thortveitite-type In2Ge2O7, (010) biaxial strain, ε = +2.4%
functional: DFT-PBE
energy relative to the unstrained cell: 8.191 meV/atom
mean in-plane stress, positive in tension: 4.237 GPa